| compound | symmetry | theory | calculated band gap [eV] |
|---|---|---|---|
| Sr₂TiZrO₆ | P4/mcc, no. 124 | B3LYP | 4.35 |
| Ge₄S₅Se₃ | Cm, no. 8 | SCAN | 0.00 |